First-principles data

When unstrained TiO2 (phase not stated) is measured, the band gap is 3.0 eV (bulk). Calculations on tetragonal TiO2 (space group I4/m, #87) (keeping the GeO2 lattice) with GW (G0W0 from r²SCAN) yield a calculated band gap of 4.38 eV.
Calculations on Sc2ZnAg (space group Fm-3m) with SOGGA yield a calculated band gap of 0.00 eV.
Calculations on Hg4Se3Te (space group R3m) (-2.4% biaxial strain in the (11-20) plane) with LDA yield a calculated band gap of 0.00 eV.
With AM05, we obtain for monoclinic Al4BNPAs3 (space group Cm, #8) a calculated band gap of 0.00 eV.
Calculations on tetragonal In2AgCa3 (space group P4/mmm, #123) with HSE yield a calculated band gap of 0.00 eV.
With TPSSh, we obtain for Sb4S2TeSe3 (space group Pm) a calculated band gap of 0.51 eV.
With RS-DDH, we obtain for tetragonal VTlK2Se4 (space group I-42m, #121) (at a pressure of 0.5 GPa) a calculated band gap of 2.41 eV.
With evGW0@r²SCAN, we obtain for Ag2CdSnSTe3 (space group Cm) (-1% uniaxial strain along [010]) a calculated band gap of 0.50 eV.
Calculations on monoclinic Pb2K2S3 (space group C2/m, #12) with evGW@r²SCAN yield a calculated band gap of 2.37 eV.
With HSE, we obtain for AlSbO4 (space group P21) a calculated band gap of 4.94 eV.
With HSE, we obtain for tetragonal TlZnCsCl4 (space group I4mm, #107) a calculated band gap of 4.72 eV.
Calculations on orthorhombic AgAsS (space group Pnma, #62) with vdW-DF-cx yield a calculated band gap of 0.00 eV.